Compound; Space group; Case; Method; Log10 of Na's tracer diffusion coefficient (or its upper limit) at 600 K with 2% of its sites empty, in dynamics under a universal potential [cm²/s]; Log10 of Na's ionic conductivity (or its upper limit) at 600 K with 2% of its sites empty, in dynamics under a universal potential [S/cm]; Activation energy of Na's diffusion with 2% of its sites empty, in dynamics under a universal potential [eV]
Na₃TbCl₆; P3̄c1; element: Na, temperature: 600, vacancies: 2; PET-OMat, by classical dynamics; -4.68; 0.01; 0.23